Simulation summary

ferroelectric orthorhombic HfO2, Ti atom occupying a Hf lattice site next to a H interstitial defect (Ti_Hf–H_i), charge 0, spin 1/2, about C1 symmetry, nucleus: Ti with 7 O at 2.08 to 2.34 Å and 1 H at 2.30 Å, part of the defect and with the most spin by r²SCAN on HSE06 geometries (remark: transition-metal guests' couplings missed their lab check; the electron may be partly the host's own; the orbital term is left out, and may be large; in a test radical the isotropic part was over 25% off the all-electron value) → dipolar hyperfine constant T for ⁴⁷Ti (A∥ = a_iso + 2T) 16.4 MHz
SF6 on GaN(0001) with 75% of top Ga sites capped by OH and 25% by H2O, coverage 0.95 per nm², intact by rev-vdW-DF2//r²SCAN+rVV10 (remark: not checked against measurements; the slab has an unscreened polarization field; the surface is metastable, as it has a lower form) → adsorption energy E_ads (negative = exothermic) -0.16 eV
bare Mo(110), band of the skeletal bend at CH bonded to two C and three Mo (mixed with the symmetric Mo-C stretch of CH bonded to two C and three Mo; the 4th highest in wavenumber of 5 such; one mode per cell) at the reacting site after the step Pt(MeCp)Me3 → Pt(MeCp)Me2* + Me*, 1.1 nm² cell by DFT (PBEsol) (remark: not checked against measurements; other bonds also changed, which the equation doesn't show; the product may have lower forms) → IR intensity per cell with the field normal to the surface 0.0 km/mol
AlGa7As8 (F-43m, No. 216), Y atom occupying a Ga lattice site (Y_Ga), an ordered alloy, on the 24g site with 4 As neighbours at a mean 2.46 Å by DFT (r2SCAN) → net atomic charge of Y from Bader analysis, defect charge state 0 1.80 e
ZrAl3 (I4/mmm, No. 139), isolated 1.27 nm thick (110) slab, D023 structure, 9 atomic layers, both faces Al-terminated, 300 K, current along [1-1-1] by DFT (r2SCAN) (remark: not checked against measurements) → ballistic conductance per unit width for a Fermi level shift of -0.2 eV 4.88 G₀/nm, ballistic conductance per unit width for a Fermi level shift of -0.1 eV 5.06 G₀/nm, ballistic conductance per unit width for a Fermi level shift of +0.1 eV 4.90 G₀/nm, ballistic conductance per unit width for a Fermi level shift of +0.2 eV 5.34 G₀/nm
amorphous In-Ga-O with In:Ga = 1:1, O atom (bonded to 3 In and 1 Ga; 2.76 Å from the defect) at an O vacancy holding one H (charge -1; as H on metal; the missing O was bonded to 3 In and 1 Ga; nearest metals Ga at 1.7 Å, In at 2.0 Å, In at 2.4 Å, In at 2.7 Å and In at 2.9 Å) by HSE06 on r²SCAN geometries (remark: such values missed their lab check; a learned potential made the glass; the structure isn't a minimum in HSE06; it may ionize in a larger cell; metals trap two of the electrons, and in HSE06 such forms are almost never as stable as charge +1) → C_Q(¹⁷O) 3.13 MHz
substitutional F at the O site in a-InGaZnO with In:Ga:Zn = 4:2:3, at an O site originally bonded to Ga at 1.82 Å, Zn at 1.97 Å, Zn at 2.02 Å, In at 2.26 Å by HISS (remark: a learned potential made the glass; not checked against measurements; one site in one model) → Fermi level, counted upwards from the conduction band minimum, at which the ion takes two electrons and parts into a neutral O vacancy and a distant ion (charge +1) 0.33 eV
rutile (TiO2), Cu atom occupying a Ti lattice site (Cu_Ti), net spin 3 μB at charge 0 and 2 μB at charge -1 by HISS (remark: the same atoms are lower as another defect; depends on the cell's size; such values missed their lab check) → ħΩ (charge 0, 0/-1 configuration coordinate) 34 meV, reorganisation energy λ for q = -1, starting at the q = 0 equilibrium geometry 1.21 eV, HR factor, q = -1, starting at the q = 0 geometry 31, ħΩ (charge -1, 0/-1 configuration coordinate) 34 meV, emission FWHM at 0 K for electron capture in charge state 0 0.49 eV
HfF4(100), reaction Hf(en)* + 4 F* → Hf vacancy + HfF4(en)(g) (en = ethylenediamine) at a top Hf atom (originally bonded to 6 F), 1.52 nm² cell by r²SCAN+rVV10 (remark: not checked against measurements) → energy required for desorption of the etch product 4.61 eV
cubic Y2O3, Sb atom occupying an Y lattice site (Sb_Y), on the Y site with 6 O neighbours at a mean 2.28 Å, net spin 0 μB at charge -2 and 1 μB at charge -3 by hybrid DFT (HSE06) (remark: it has rearranged away from the named sites; one charge is never the lowest (negative U); from an extrapolated curve; such values missed their lab check) → reorganisation energy λ for q = -3, starting at the q = -2 equilibrium geometry 1.75 eV
am-In2O3, O atom (neighbours In at 2.10 Å (which has 5 O), In at 2.15 Å (6 O), In at 2.23 Å (6 O); 1.64 Å from the defect) at an O vacancy holding one H (charge +1; as H on metal; the missing O was bonded to 4 In; nearest metals In at 2.3 Å, In at 2.4 Å, In at 2.5 Å, In at 2.5 Å and In at 3.0 Å) by r²SCAN ΔSCF (remark: not checked against measurements; a learned potential made the glass; without the cell's charged background, about 0.2 eV higher per unit of positive charge) → O 1s XPS binding energy shift vs. the mean over O atoms in the defect-free film -0.18 eV
an N vacancy with added 2 H near the interface of pseudomorphic Al0.25Ga0.75N on GaN(0001), 1.0 Å into the Al0.25Ga0.75N from interface 1, the Ga face, (0001), of GaN against Al0.25Ga0.75N by HISS (remark: one site in one model; a metastable level in HSE06; the same calculation in HSE06 missed its lab check) → trap energy ET − EV for the +3/+2 transition, with respect to the GaN valence band 2.75 eV, trap energy ET − EV for the +2/+1 transition, with respect to the GaN valence band 0.01 eV, trap energy ET − EV for the +1/0 transition, with respect to the GaN valence band 3.93 eV, trap energy ET − EV for the 0/-1 transition, with respect to the GaN valence band 3.76 eV